Simulation summary

reaction Al(N(CH3)2)2(Cp)* → Al(N(CH3)2)2* + (Cp)* on Al-terminated γ-TiAl(110)
functional: rev-vdW-DF2
remark: this method missed its lab check
activation energy from the adsorbed reactant: 0.28 eV
energy of the activated complex relative to the reactant in the gas phase: -2.36 eV

splitting of CH3OH* into co-products CH3* and OH* on the (10-11) face of ruthenium
functional: RPBE//rev-vdW-DF2
activation energy from the adsorbed reactant: 1.56 eV
energy of the activated complex relative to the reactant in the gas phase: 1.33 eV

dissociation of adsorbed HCO into adsorbed CO and H on Mo(321)
functional: r2SCAN+rVV10//rev-vdW-DF2
remark: the same calculation in rev-vdW-DF2 missed its lab check
activation energy from the adsorbed reactant: 0.59 eV

surface reaction CH2N(a) → CH2(a) + N(a) on the Si termination of hexagonal MoSi2(10-11)
functional: optB88-vdW//rev-vdW-DF2
remark: the same calculation in rev-vdW-DF2 missed its lab check
activation energy from the adsorbed reactant: 0.96 eV

dissociation of adsorbed SiHF3 into adsorbed SiF3 and H on Ir(111)
functional: optB88-vdW//rev-vdW-DF2
remark: the same calculation in rev-vdW-DF2 missed its lab check; the path may rise further; it probably has a faster way to split; only an estimate, as no saddle converged
activation energy from the adsorbed reactant: 0.00 eV
energy of the activated complex relative to the reactant in the gas phase: -0.29 eV

C–C bond cleavage (C2* → 2 C*) on the Si-terminated (10-12) surface of TaSi2
functional: RPBE//rev-vdW-DF2
remark: the saddle has no imaginary mode on a rigid slab
activation energy from the adsorbed reactant: 1.32 eV

reaction Ni(CO)4* → Ni(CO)3* + CO* on Al/Ni-terminated NiAl(110) precovered with 4.3 CO per nm², 0.94 nm² cell
functional: r2SCAN+rVV10//rev-vdW-DF2
remark: the same calculation in rev-vdW-DF2 missed its lab check on clean surfaces' barriers; an adsorbed state may be short-lived; it may split as it lands
activation energy from the adsorbed reactant: 0.15 eV

conversion of the ring species cyclo[CH2CH2CH2CH2CH2CH2CH2CH2]* to cyclo[CH2CH2CH2CH2CH2CH2CH2CH]* with release of H* onto Cu(111)
functional: RPBE//rev-vdW-DF2
remark: the reactant is unbound in this method, so this means little
activation energy from the adsorbed reactant: 1.84 eV

dissociation of adsorbed CHCHCHCHCHC into adsorbed CHCHCCHCHC and H on Co(0001)
functional: RPBE//rev-vdW-DF2
activation energy from the adsorbed reactant: 0.78 eV

dissociation of adsorbed CH2CCH2 into CH2CCH* and H* on Al-terminated θ-CuAl2(001)
functional: optB88-vdW//rev-vdW-DF2
remark: the same calculation in rev-vdW-DF2 missed its lab check; the surface itself rearranges
activation energy from the adsorbed reactant: 1.29 eV
energy of the activated complex relative to the reactant in the gas phase: -0.91 eV

SiCl2N(CH3)2* dissociation to SiClN(CH3)2* + Cl* on the NiSi(111) surface exposing both Ni and Si
functional: RPBE//rev-vdW-DF2
activation energy from the adsorbed reactant: 1.04 eV

reaction SiCl3N(CH3)2* → N(CH3)2* + SiCl3* on Si/Ti-terminated C54-TiSi2(131) (axes a < b < c)
functional: RPBE//rev-vdW-DF2
remark: only an estimate, as no saddle converged; further bonds break past the saddle; the reactant is unbound in this method, so this means little
activation energy from the adsorbed reactant: 0.84 eV

the reaction SiF3CH3* → SiF2CH3* + F* on Si-terminated NbSi2(10-12)
functional: RPBE//rev-vdW-DF2
activation energy from the adsorbed reactant: 1.09 eV
energy of the activated complex relative to the reactant in the gas phase: 1.18 eV

detachment of a ligand from Rh(acac)3* to form Rh(acac)2* and acac* on the (211) facet of rhodium, acac: acetylacetonate
functional: optB88-vdW//rev-vdW-DF2
remark: the same calculation in rev-vdW-DF2 missed its lab check; DFT didn't follow the whole path
activation energy from the adsorbed reactant: 1.08 eV
energy of the activated complex relative to the reactant in the gas phase: -1.90 eV

the reaction SiF3I* → SiF2I* + F* on Ni-terminated δ-Ni2Si(100) (axes b < a < c)
functional: rev-vdW-DF2
remark: this method missed its lab check; DFT didn't follow the whole path
activation energy from the adsorbed reactant: 0.79 eV
energy of the activated complex relative to the reactant in the gas phase: 0.00 eV

the reaction Ta((CH3)3CN)(N(CH3)2)3* → Ta(CH3C(CH2)(CH3)N)(N(CH3)2)3* + H* on Al-terminated Al3Ta(110)
functional: RPBE//rev-vdW-DF2
remark: the reactant is unbound in this method, so this means little
activation energy from the adsorbed reactant: 1.50 eV

splitting of SiHCH3* into co-products CH3* and SiH* on the (111) face of nickel
functional: RPBE//rev-vdW-DF2
activation energy from the adsorbed reactant: 1.22 eV

the reaction Mo(OH)Cl4* → MoOCl4* + H* on Si-terminated Mo3Si(110)
functional: optB88-vdW//rev-vdW-DF2
remark: the same calculation in rev-vdW-DF2 missed its lab check
activation energy from the adsorbed reactant: 1.03 eV

surface step CH3OH(ads) → CH3(ads) + OH(ads) on CsCl-structured RuSi(110) with mixed Ru/Si termination
functional: rev-vdW-DF2
remark: this method missed its lab check
activation energy from the adsorbed reactant: 1.48 eV
energy of the activated complex relative to the reactant in the gas phase: 0.89 eV

reaction Ru(acac)3* → Ru(CH3C(O)CC(CH3)O)(acac)2* + H* on Al-terminated RuAl(100), acac: acetylacetonate
functional: r2SCAN+rVV10//rev-vdW-DF2
remark: the same calculation in rev-vdW-DF2 missed its lab check; a much lower path may exist
activation energy from the adsorbed reactant: 2.32 eV
energy of the activated complex relative to the reactant in the gas phase: -1.10 eV

reaction Ti(C6H6)* → Ti(cyclo[CCHCHCHCHCH])* + H* on Al-terminated Al3Ti(110)
functional: rev-vdW-DF2
remark: this method missed its lab check
activation energy from the adsorbed reactant: 1.77 eV

the reaction Co(CO)2(NO)* → Co(CO)2* + NO* on Co/Si-terminated CoSi2(110)
functional: RPBE//rev-vdW-DF2
activation energy from the adsorbed reactant: 0.42 eV

the reaction WOI2* → WI2* + O* on W(110)
functional: RPBE//rev-vdW-DF2
remark: further bonds break past the saddle
activation energy from the adsorbed reactant: 0.66 eV

splitting of surface-bound Mo(OH)Cl2 into surface-bound Mo(OH)Cl and one chlorine adatom on the (001) face of beta-Mo2N terminated by molybdenum and nitrogen
functional: rev-vdW-DF2
remark: this method missed its lab check
activation energy from the adsorbed reactant: 0.04 eV

the reaction Al(Me-amd)(CH3)2* → Al(CH3)2* + Me-amd* on Al/Sc-terminated Al3Sc(111), Me-amd: N,N'-dimethylacetamidinate
functional: RPBE//rev-vdW-DF2
remark: the reactant is unbound in this method, so this means little
activation energy from the adsorbed reactant: 0.62 eV